1. SiH₄ on H-covered Co(0001) (θ_H = 1 ML, fcc hollows), coverage 1.19 per nm², intact: r²SCAN+rVV10 (remark: not checked against measurements) adsorption energy (negative if bound) -0.21 eV
2. Rh(EtCp)(chd) adsorbed on Rh(111), chd: 1,3-cyclohexadiene: r²SCAN+rVV10//rev-vdW-DF2 (remark: the same calculation in rev-vdW-DF2 missed its lab check; the slab's lower magnetic state isn't used) adsorption energy (negative if bound) -1.91 eV, formation energy (against Rh(s), CH4(g) and H2(g)) 13.48 eV
3. RuO₂* on mixed Ru/Si-terminated RuSi(110) (CsCl structure): rev-vdW-DF2 (remark: this method missed its lab check; the surface itself rearranges) adsorption energy (negative if bound) -4.96 eV, formation energy (against Ru(s), H2O(g) and H2(g)) 1.07 eV
4. SiH2(NEt2)2 adsorbed on amorphous SiO2 with 4.1 Si-CH3 per nm², coverage 0.69 per nm², intact: RPBE-D3//r²SCAN+rVV10 (remark: not checked against measurements; one small patch, and a learned potential made the glass) adsorption energy (negative if bound) -0.74 eV
5. Si₂H₆ adsorbed on TiN(111) with a full monolayer of NH at the next N lattice sites, coverage 1.08 per nm², intact: r²SCAN+rVV10 (remark: not checked against measurements; an idealized termination) adsorption energy (negative if bound) -0.31 eV
6. SiCl₄ adsorbed on hydroxylated wurtzite ZnO(101̄0), with 3.0 terminal OH, 3.0 bridging OH and 3.0 H₂O per nm², coverage 0.75 per nm², intact: r²SCAN+rVV10 (remark: not checked against measurements; partly dissociated, with a bond stretched by over 18%; at best metastable, as a reacted form is lower in r2SCAN+rVV10; a bond of the surface opens) adsorption energy (negative if bound) -0.87 eV
7. NO adsorbed on the Ru(0001)(2×2)-O surface with O in hcp hollows at 1/4 ML, coverage 0.99 per nm², intact: vdW-DF2 (remark: not checked against measurements) adsorption energy (negative if bound) -2.23 eV
8. BCl3 adsorbed on AlN(0001), with NH2 on three in four of the top Al atoms and NH3 on the rest, coverage 1.00 per nm², intact: HSE06-D3//r²SCAN+rVV10 (remark: not checked against measurements; the slab has an unscreened polarization field) adsorption energy (negative if bound) -1.04 eV
9. CH₃I on tetragonal MoSi₂(112) with Si termination: RPBE//rev-vdW-DF2 (remark: the same calculation in rev-vdW-DF2 missed its lab check) adsorption energy (negative if bound) -0.02 eV, formation energy (against CH4(g), HI(g) and H2(g)) 0.72 eV
10. BBr₃ adsorption complex on clean Cu(111), coverage 1.14 per nm², intact: r²SCAN+rVV10 (remark: this method missed its lab check; at best metastable, as a reacted form is lower in r2SCAN+rVV10) adsorption energy (negative if bound) -1.36 eV
11. (3-aminopropyl)triethoxysilane adsorbed on bare RuO2(110), coverage 0.85 per nm², intact: vdW-DF2 (remark: the same calculation in r2SCAN+rVV10 missed its lab check; at best metastable, as a reacted form is lower in r2SCAN+rVV10) adsorption energy (negative if bound) -3.01 eV
12. C2H4 adsorbed on amorphous Si3N4 with 4.3 NH2 and 4.3 NH per nm², coverage 0.86 per nm², intact: r²SCAN+rVV10 in VASP (remark: not checked against measurements; one small patch, and a learned potential made the glass; the surface is metastable, as it has a lower form; at best metastable, as a reacted form is lower in r2SCAN+rVV10) adsorption energy (negative if bound) -0.34 eV
13. OH/GaAs(110), clean surface, coverage 0.74 per nm², intact: rev-vdW-DF2//r²SCAN+rVV10 (remark: the same calculation in r2SCAN+rVV10 missed its lab check) adsorption energy (negative if bound) -2.69 eV
14. SiCl₃N(CH₃)₂ on tetragonal WSi₂(112) with Si termination: RPBE//rev-vdW-DF2 (remark: the same calculation in rev-vdW-DF2 missed its lab check) adsorption energy (negative if bound) 0.37 eV, formation energy (against CH4(g), NH3(g), SiH4(g), HCl(g) and H2(g)) 0.18 eV
15. InMe3 adsorbed on Si0.5Ge0.5(100)-(2×1), with one Cl on each dimer atom, coverage 0.82 per nm², intact: RPBE-D3//r²SCAN+rVV10 (remark: not checked against measurements; partly dissociated, with a bond stretched by over 18%; one random arrangement of the alloy; at best metastable, as a reacted form is lower in r2SCAN+rVV10; a bond of the surface opens) adsorption energy (negative if bound) -0.22 eV
16. WCl₆ adsorbate on non-crystalline HfO₂ with an areal density of 6.7 OH groups per nm², coverage 0.84 per nm², intact: RPBE-D3//r²SCAN+rVV10 (remark: not checked against measurements; one small patch, and a learned potential made the glass; at best metastable, as a reacted form is lower in r2SCAN+rVV10; a bond of the surface opens) adsorption energy (negative if bound) -0.84 eV
17. trimethyl gallium adsorbed on the bare (100) facet of MgO, coverage 0.71 per nm², intact: HSE06-D3//r²SCAN+rVV10 (remark: not checked against measurements) adsorption energy (negative if bound) -1.64 eV
18. C6H6 adsorbed on Mo(110) precovered with 8.0 O per nm², 1.12 nm² cell: RPBE//rev-vdW-DF2 (remark: the same calculation in rev-vdW-DF2 missed its lab check on clean surfaces; the layer rearranges into a higher form than its reference, and a lower one may exist) adsorption energy (negative if bound) 0.04 eV, change in adsorption energy from the clean surface (positive if weaker) 0.98 eV
19. TiCl₄ + bare rutile SnO₂(110) system, coverage 0.78 per nm², intact: rev-vdW-DF2//r²SCAN+rVV10 (remark: not checked against measurements; partly dissociated, with a bond stretched by over 18%; depends on the slab's thickness; at best metastable, as a reacted form is lower in r2SCAN+rVV10) adsorption energy (negative if bound) -1.63 eV
20. ZnMe2 adsorbed on a free monolayer of MoS2, coverage 0.72 per nm², intact: rev-vdW-DF2//r²SCAN+rVV10 (remark: not checked against measurements) adsorption energy (negative if bound) -0.31 eV
21. N(CH3)3 adsorbed on Ni(111): optB88-vdW//rev-vdW-DF2 (remark: the same calculation in rev-vdW-DF2 missed its lab check) adsorption energy (negative if bound) -1.20 eV, formation energy (against CH4(g), NH3(g) and H2(g)) 1.41 eV
22. MgCp2 adsorbed on hydroxylated monoclinic ZrO2(-111), with 4.5 bridging OH per nm², coverage 0.75 per nm², intact: RPBE-D3//r²SCAN+rVV10 (remark: not checked against measurements; partly dissociated, with a bond stretched by over 18%; a bond of the surface opens) adsorption energy (negative if bound) -1.54 eV
23. NH₃ on O-precovered Ir(111) (7.8 O/nm²), 1.03 nm² cell: rev-vdW-DF2 (remark: this method missed its lab check on clean surfaces) adsorption energy (negative if bound) -1.22 eV, change in adsorption energy from the clean surface (positive if weaker) 0.09 eV
24. Al(CH3CH(CH2)CH3)Br2 adsorbed on Al-terminated Al3Ta(110): RPBE//rev-vdW-DF2 (remark: the same calculation in rev-vdW-DF2 missed its lab check) adsorption energy (negative if bound) -0.98 eV, formation energy (against Al(s), HBr(g), CH4(g) and H2(g)) 0.07 eV